{"compound": "tetragonal CaSrPBr", "space_group": "P4/mmm, tetragonal", "system": "neutral calcium antisite on the strontium site, 32-atom cell", "method": "DFT-PBE", "calculated electronic gap between occupied and empty levels [eV]": 0.100}
{"compound": "tetragonal Al3AsSb2", "space_group": "P-4m2, tetragonal", "system": "neutral aluminum self-interstitial, 24-atom cell", "method": "RPBE", "calculated electronic gap between occupied and empty levels [eV]": 0.000}
{"compound": "monoclinic ordered Ga0.875Al0.125As", "space_group": "Cm, monoclinic", "method": "DFT-PBEsol", "calculated electronic gap between occupied and empty levels [eV]": 0.200, "calculated maximum bandgap in the neighbourhood of the Fermi energy [eV]": 0.300}
{"compound": "rhombohedral ordered Sr0.75Ca0.25Si2", "space_group": "R32, rhombohedral", "system": "neutral vacancy on the silicon sublattice (site 2 of 2), 24-atom cell", "method": "BLYP", "calculated electronic gap between occupied and empty levels [eV]": 0.000}
{"compound": "monoclinic ordered InP0.6As0.4", "space_group": "Cm, monoclinic", "system": "antimony at the arsenic position (site 2 of 2), 1 in 6", "method": "DFT-PBE", "calculated electronic gap between occupied and empty levels [eV]": 0.000}
{"compound": "tetragonal niobium phosphide", "space_group": "I41md, tetragonal", "system": "tungsten at the niobium position, 1 in 18", "method": "optB88-vdW", "calculated electronic gap between occupied and empty levels [eV]": 0.000}
{"compound": "beta-MoSi2", "space_group": "P6222", "method": "TPSS", "calculated electronic gap between occupied and empty levels [eV]": 0.085}
{"compound": "monoclinic Al4Ga3As4Sb3", "space_group": "Cm, monoclinic", "system": "tin at the aluminum position (site 3 of 4), 1 in 12", "method": "DFT-PBE", "calculated electronic gap between occupied and empty levels [eV]": 0.000}
{"compound": "monoclinic ordered GaAs0.875Sb0.125", "space_group": "Cm, monoclinic", "system": "indium at the gallium position (site 4 of 8), 1 in 24", "method": "DFT-PBEsol", "calculated electronic gap between occupied and empty levels [eV]": 0.000}
{"compound": "Ge4Si", "space_group": "Cm", "system": "Ga substituting for Ge (site 1 of 8), 1 in 24", "method": "DFT-PBEsol", "calculated electronic gap between occupied and empty levels [eV]": 0.000}
{"compound": "Ge5C3", "space_group": "P-43m", "method": "DFT-PBE", "calculated electronic gap between occupied and empty levels [eV]": 0.000}
{"compound": "TiSnS3Se", "space_group": "P3m1", "system": "neutral S vacancy (site 3 of 3), 24-atom cell", "method": "PBE+D3(BJ)", "calculated electronic gap between occupied and empty levels [eV]": 0.000}